DFT results

At the PET-MAD-S 1.6+D3(BJ) (machine-learned potential) level, cinnabar (mercury sulfide) shows an energy relative to zinc blende of -47.12 meV per atom.

According to DFT-HSE06, SiGe (P63/mmc) (remark: doubtful: it includes the strain energy of another functional's geometry) has an energy relative to zinc blende of 446.0 meV per atom.

At the RPA@r²SCAN level, MgTe (Fm-3m) shows an energy relative to zinc blende of 45.93 meV per atom.

At the PBEsol+SOC level, indium phosphide (P42/mnm) (remark: doubtful: it includes the strain energy of another functional's geometry) shows an energy relative to zinc blende of 68.94 meV per atom.

At the RPA@r²SCAN level, wurtzite beryllium telluride shows an energy relative to zinc blende of 4.01 meV per atom.

At the DFT-HSE06 level, gallium arsenide (P63/mmc) (remark: doubtful: it includes the strain energy of another functional's geometry) shows an energy relative to zinc blende of 456.1 meV per atom.

At the DFT-PBEsol level, wurtzite aluminum phosphide (P63mc) shows an energy relative to zinc blende of 2.68 meV per atom.

At the rSCAN level, zinc selenide (P42/mnm) shows an energy relative to zinc blende of 53.66 meV per atom.

At the DFT (LDA) level, NiAs-type AlAs (P63/mmc) (remark: doubtful: it includes the strain energy of another functional's geometry) shows an energy relative to zinc blende of 183.9 meV per atom.

According to HSE03, boron phosphide (R-3m) (remark: doubtful: it includes the strain energy of another functional's geometry) has an energy relative to zinc blende of 108.9 meV per atom.

At the Tersoff (force field) level, β-beryllium oxide shows an energy relative to zinc blende of 162.8 meV per atom.

According to PET-OMAD-S (machine-learned potential), wurtzite cadmium oxide has an energy relative to zinc blende of -12.02 meV per atom.

According to DFT (LDA), rocksalt zinc oxide has an energy relative to zinc blende of 113.3 meV per atom.

According to RPA@r²SCAN, aluminum antimonide (P42/mnm) has an energy relative to zinc blende of 87.18 meV per atom.

At the RPA@r²SCAN level, B1 gallium antimonide shows an energy relative to zinc blende of 269.2 meV per atom.

According to bond-order (force field), wurtzite cadmium selenide has an energy relative to zinc blende of 0.32 meV per atom.

According to SevenNet-l3i5+D3(BJ) (machine-learned potential), beryllium selenide (P-3m1) has an energy relative to zinc blende of 87.29 meV per atom.

At the DFT-PBEsol level, B4 magnesium selenide shows an energy relative to zinc blende of -5.75 meV per atom.

At the RPA@r²SCAN level, boron arsenide (P63/mmc) shows an energy relative to zinc blende of 1130 meV per atom.

At the SCAN level, wurtzite GaP (P63mc) (remark: doubtful: it includes the strain energy of another functional's geometry) shows an energy relative to zinc blende of 10.16 meV per atom.